ordered Ge0.25Si0.75O2 [P321] by GGA-PBE (remark: doubtful: it includes the strain energy of another functional's geometry) → E − E(P3 ordering) 0.083 meV per atom